## In3Ga2As2Sb3 (space group Cm), [100] axis strained by +1.5%, remaining dimensions unchanged
GGA-PBEsol results
⟨d_NN⟩: 2.607 angstrom
min. As–1NN distance: 2.487 angstrom
longest As bond length in the first coordination shell: 2.671 angstrom

## K2NiF4-type Sr2ZrO4, (001) plane strained biaxially by +1.6%
r²SCAN results
directionally averaged hole effective mass (harmonic mean): 1.545 m_e
E_strain: 5.888 meV per atom
mean biaxial stress (tension positive): 3.884 GPa

## GeSi9 (space group I-4)
LDA results
cell volume per atom: 19.8 Å^3/atom

## PdCo2Pt3Ni2 (space group P4mm)
GGA-PBEsol results
formation energy from the elements: -0.04 eV/atom

## Hf3NbO8 (space group P-4m2), (001) plane strained biaxially by -1%
PET-OMat-S (machine-learned potential) results
E_strain: 3.866 meV per atom
mean biaxial stress (tension positive): -5.620 GPa

## WO3 (space group P-421m), pressure: 8 GPa
GGA-PBEsol results
ΔH relative to P4/ncc: 30.72 meV per atom

## HfTa3Si4 (space group Pm)
GGA-PBEsol results
average Ta-site bond length (7 nearest neighbors): 2.646 angstrom

## Cd5Ge3H (space group I4/mcm)
PET-OMAD-S (machine-learned potential) results
cell volume per atom: 19.2 Å^3/atom

## L12 Ni3Ge (space group Pm-3m)
GGA-PBE results
average electron speed at the Fermi level: 1.579 10⁵ m/s
free-carrier plasma energy averaged over all directions: 1.698 eV
direction-averaged resistivity scaling figure of merit (ρ_0λ): 26.69 10⁻¹⁶ Ω m²

## CoCd5O6 (space group P3m1)
GGA-PBEsol results
cell volume per atom: 15.4 Å^3/atom

## AgCu2In (space group P4/mmm)
GGA-PBE results
cell volume per atom: 15.9 Å^3/atom

## Li2TlIn (space group F-43m)
GGA-PBE results
remark: without LO-TO splitting
highest optical phonon frequency at Γ: 238 cm-1